First-principles data

r²SCAN gives Co$_2$KSb$_2$ (I4/mmm) a total magnetic moment per atom of 0.00 Bohr magnetons per atom. r²SCAN+U gives AlCrO$_6$Ta (P4$_2$nm) a total magnetic moment per atom of 0.22 Bohr magnetons per atom. r²SCAN gives CuFe$_2$O$_4$ (P1) a total magnetic moment per atom of 0.71 Bohr magnetons per atom. When CuFe2O4 (spinel, Fd-3m) is measured, the saturation moment per atom is 0.186 μB (0 K). r²SCAN predicts that O$_6$Pb$_2$TcTi (Pm) has a total magnetic moment per atom of 0.00 Bohr magnetons per atom. r²SCAN gives MnPdZn (I4mm) a total magnetic moment per atom of 1.38 Bohr magnetons per atom. PBE gives BNb$_2$SiTa (Cmcm) a total magnetic moment per atom of 0.00 Bohr magnetons per atom. r²SCAN gives Mn$_3$Se$_4$ (Fd$\bar{3}$m) a total magnetic moment per atom of 1.86 Bohr magnetons per atom. r²SCAN+rVV10 predicts that CuI$_6$InRb$_2$ (I4) has a total magnetic moment per atom of 0.00 Bohr magnetons per atom. HSE06 gives AuCuSnTe$_3$ (Cc) a total magnetic moment per atom of 0.00 Bohr magnetons per atom. r²SCAN gives Mn$_2$O$_4$Pd (Imma) a total magnetic moment per atom of 0.87 Bohr magnetons per atom. r²SCAN+U predicts that Cl$_2$Cr$_3$F$_6$K$_2$ (P2$_1$/c) has a total magnetic moment per atom of 0.00 Bohr magnetons per atom. r²SCAN predicts that Sm3Y3MoTe2 (P-62m) (remark: 4f moments left out; the magnetic order is undecided) has a total magnetic moment per atom of 0.12 Bohr magnetons per atom. PBE gives IrLuTe (F$\bar{4}$3m) a total magnetic moment per atom of 0.00 Bohr magnetons per atom. PBE predicts that L12 YPt3 (Pm-3m) has a total magnetic moment per atom of 0.00 Bohr magnetons per atom. HSE06+D3 predicts that AgBiOS (P4/nmm) has a total magnetic moment per atom of 0.00 Bohr magnetons per atom. r²SCAN+rVV10 gives Au$_2$Br$_7$Rb (P$\bar{1}$) a total magnetic moment per atom of 0.00 Bohr magnetons per atom. r²SCAN+U predicts that Li$_2$MgNi$_2$O$_5$ (Cm) (remark: the magnetic order is undecided) has a total magnetic moment per atom of 0.20 Bohr magnetons per atom. PBE predicts that CrB2 (P-6m2) has a total magnetic moment per atom of 0.00 Bohr magnetons per atom. PBEsol gives MgO$_5$PbSc$_2$ (Cmcm) a total magnetic moment per atom of 0.00 Bohr magnetons per atom. r²SCAN+D4 gives AuTaBr8 (P-1) a total magnetic moment per atom of 0.00 Bohr magnetons per atom. r²SCAN+U predicts that RbMnFeF6 (Imma) has a total magnetic moment per atom of 0.00 Bohr magnetons per atom. vdW-DF3-opt2 predicts that MgO$_3$Te (R$\bar{3}$) has a total magnetic moment per atom of 0.00 Bohr magnetons per atom. rev-vdW-DF2 predicts that Bi$_2$Po$_3$ (R$\bar{3}$m) has a total magnetic moment per atom of 0.00 Bohr magnetons per atom. HSE06 gives FeLi$_2$O$_3$ (Fdd2) a total magnetic moment per atom of 0.17 Bohr magnetons per atom. PBE predicts that orthorhombic NaBrO4 (Cmcm) has a total magnetic moment per atom of 0.00 Bohr magnetons per atom. PBE gives CdKNaTe$_2$ (P$\bar{1}$) a total magnetic moment per atom of 0.00 Bohr magnetons per atom. r²SCAN+rVV10 gives LiNb$_2$Se$_6$Ta (P6$_3$22) a total magnetic moment per atom of 0.00 Bohr magnetons per atom. r²SCAN+U gives Bi$_5$Na$_3$Ni$_2$O$_{18}$Sr$_2$ (Cm) (remark: the magnetic order is undecided) a total magnetic moment per atom of 0.13 Bohr magnetons per atom. r²SCAN predicts that TiCoRuGe (F-43m) has a total magnetic moment per atom of 0.00 Bohr magnetons per atom. r²SCAN+rVV10 gives BaNa$_2$Se$_2$ (Pnma) a total magnetic moment per atom of 0.00 Bohr magnetons per atom. PBE0 predicts that Ba3Br2F4 (I4/mmm) has a total magnetic moment per atom of 0.00 Bohr magnetons per atom. r²SCAN+D4 predicts that F$_3$Sb (I$\bar{4}$3m) has a total magnetic moment per atom of 0.00 Bohr magnetons per atom.